DD-PBE0 predicts that hydrogen interstitial in low-density a-InGaZnO4 with a density of 5.24 g cm⁻³ (sample size 32 (sites that can act as electron traps), Fermi level at EC) (remark: a learned potential made the glass) has a fraction of sites with thermodynamically stable charge state -1 of 56 % and a fraction of sites with thermodynamically stable charge state +1 of 44 %.
DD-PBE0 predicts that interstitial H in amorphous Ga-Zn oxide (Ga:Zn = 1:2) (28 sampled sites that can trap electrons, Fermi level at the conduction band minimum) (remark: a learned potential made the glass) has a fraction of sites with thermodynamically stable charge state -1 of 79 % and a fraction of sites with thermodynamically stable charge state +1 of 21 %.
DD-PBE0 predicts that an O vacancy holding one H in amorphous Ga-Zn oxide (Ga:Zn = 2:1) (24 sampled sites that can trap electrons, Fermi level at the conduction band minimum) (remark: a learned potential made the glass; not checked against measurements) has a fraction of sites with thermodynamically stable charge state -1 of 83 % and a fraction of sites with thermodynamically stable charge state +1 of 17 %.